Simulation summary

At the DFT (r2SCAN) level, Mg2CoGe2 (C2/m, #12) shows a volume of 17 Å³/atom.

According to DFT (r2SCAN), cubic double perovskite strontium aluminum tantalate has a distance to the next valence band of 0.00 eV.

At the hybrid DFT (HSE06) level, FeCoNiGa (F-43m, #216) shows a calculated band gap of 0.0 eV.

At the DFT (r2SCAN) level, Hf2WZn (P4/mmm, #123) shows a permittivity at 633 nm (ε1) of 6.2 and a permittivity at 633 nm (ε2) of 15.

At the r2SCAN+rVV10 level, Hg2As3Br (C2/c, #15) shows a bulk modulus of 47 GPa.

At the DFT (r2SCAN) level, ZnMnCr4S8 (F-43m) shows a mean Bader basin volume (Zn) of 13.6 Å³, a mean Bader basin volume (Mn) of 13.7 Å³, a mean Bader basin volume (Cr) of 9.6 Å³ and a mean Bader basin volume (S) of 23.4 Å³.

At the DFT (r2SCAN) level, Cs2K2Au2O (C2/m) shows a distance to the next valence band of 0.02 eV.

According to DFT (r2SCAN), Sr2IrIn2 (C2/m, #12) has an energy of formation of -0.5 eV/atom.

According to DFT (r2SCAN), La2Fe5Si4 (Fmmm) has an electrons per atom (filled shells, La 5d) of 2.4, a band centre from the Fermi level (filled shells, La 5d) of -2.51 eV, an electrons per atom (filled shells, La 4f) of 0.2, a band centre from the Fermi level (filled shells, La 4f) of -1.93 eV, an electrons per atom (filled shells, Fe 3d) of 6.8 and a band centre from the Fermi level (filled shells, Fe 3d) of -2.59 eV.

According to DFT (r2SCAN), BaCaZn3 (Cmcm, #63) has a volume of 28 Å³/atom.

According to DFT (r2SCAN), BaAu2InGe (P4/nmm, #129) has a states at the Fermi level per eV per atom of its element (Ba 5d) of 0.53, a states at the Fermi level per eV per atom of its element (Au 5d) of 0.11, a states at the Fermi level per eV per atom of its element (In 5s) of 0.043, a states at the Fermi level per eV per atom of its element (In 5p) of 0.52, a states at the Fermi level per eV per atom of its element (Ge 4s) of 0.041 and a states at the Fermi level per eV per atom of its element (Ge 4p) of 0.61.

At the hybrid DFT (HSE06) level, Ba2CmO4 (Pbam, #55) shows a calculated least direct gap of 1.88 eV.

At the DFT (r2SCAN) level, Y3IrAg2 (P-3m1) shows a states at Fermi level with spin-orbit coupling of 0.68 per eV per atom.

At the DFT (r2SCAN) level, Cs2LiTlF6 (Fm-3m, #225) shows a calculated least direct gap with spin-orbit coupling of 4.18 eV.

According to DFT (r2SCAN), SrInAlF6 (P312) (remark: elastically unstable) has an elastic constant (C11) of 61.5 GPa, an elastic constant (C12) of 66.6 GPa, an elastic constant (C13) of 19.3 GPa, an elastic constant (C33) of 22.6 GPa, an elastic constant (C44) of 7.3 GPa and an elastic constant (C15) of 2.4 GPa.

According to DFT (r2SCAN), NbPd6Bi (P4/mmm, #123) has an elastic constant (C11) of 224 GPa, an elastic constant (C12) of 142 GPa, an elastic constant (C13) of 128 GPa, an elastic constant (C33) of 203 GPa, an elastic constant (C44) of 34.6 GPa and an elastic constant (C66) of 87.3 GPa.

At the DFT (r2SCAN) level, ZrNiAs (P6_3/mmc, #194) shows an electrons per atom (filled shells, As 4p) of 3.9 and a band centre from the Fermi level (filled shells, As 4p) of -4.61 eV.

At the hybrid DFT (HSE06) level, NaTlCdCl6 (P-31c, #163) shows a calculated least direct gap of 3.63 eV, a calculated band gap with spin-orbit coupling of 3.60 eV and a calculated least direct gap with spin-orbit coupling of 3.61 eV.

At the DFT (r2SCAN) level, La3AgAl3Ge2 (P-62m, #189) shows a colour CIELAB (L*) of 80, a colour CIELAB (a*) of -2, a colour CIELAB (b*) of 2 and a colour CIELAB (C*) of 3.

According to hybrid DFT (HSE06), NH4NiMoSe4 (P1, #1) has a calculated band gap of 1.4 eV.

At the r2SCAN+rVV10 level, C15H16F3NO4 (P-1, #2) shows an electron mass (at 6° from b) of 1.3 m_e, an electron mass (at 9° from the normal to the bc plane) of 11 m_e and an electron mass (at 9° from c) of 24 m_e.

At the DFT (r2SCAN) level, CsAgCdF6 (Imma, #74) shows an electron density of states mass of 2.0 m_e, an effective density of conduction states at 300 K of 7.2e+19 per cm³, a distance to the next conduction band of 0.42 eV, a hole mass of 3.3 m_e, a hole density of states mass of 3.2 m_e and an effective density of valence states at 300 K of 1.5e+20 per cm³.

At the DFT (r2SCAN) level, La3Pd4Cu4 (Immm, #71) shows a mean Bader basin volume (La) of 21.5 Å³, a mean Bader basin volume (Pd) of 21.1 Å³ and a mean Bader basin volume (Cu) of 16.7 Å³.

At the DFT (r2SCAN) level, Zr2RhIrGe2 (Pmc21) shows a calculated band gap with spin-orbit coupling of 0.00 eV.

According to r2SCAN+rVV10, Tl2CdBr2Cl2 (Ama2, #40) has a nearest neighbours (Cd–Cl) of 2.48 Å, a nearest neighbours (Cd–Br) of 2.60 Å and a nearest neighbours (Tl–Cl) of 3.10 Å.

According to r2SCAN+rVV10, C7H4F2O2 (P21/c) has an electron mass (along b) of 1.5 m_e and an electron mass (along a) of 4.7 m_e.

According to DFT (r2SCAN), WGeAs (C2/m, #12) has a volume of 17 Å³/atom.

At the r2SCAN+rVV10 level, K3AgCd2Cl9 (P-3m1) shows a net moment of 0.0 μB/atom.

According to hybrid DFT (HSE06), CaAg4Cl6 (Cm) has a calculated band gap of 3.2 eV.

At the r2SCAN+SOC level, C8H8N2O2 (P-1, #2) shows a valence spin splitting of 0.00 meV, a valence spin splitting coefficient α of 0.00 eV Å, a conduction spin splitting of 0.00 meV and a conduction spin splitting coefficient α of 0.00 eV Å.

According to r2SCAN+rVV10 shifted to the HSE06 gap, AgCdBr3 (P21/m) has an onset of direct absorption at 1 per μm of 3.41 eV, a calculated onset above band gap of 0.72 eV, an onset of direct absorption at 10 per μm of 4.14 eV, a direct absorption at 589 nm of 0.00 per μm and an efficiency of an ideal solar cell 0.5 μm thick by direct absorption of 2.7 %.

At the DFT (r2SCAN) level, Fr4KF5 (I4/m, #87) shows a mean electron mass of 0.37 m_e.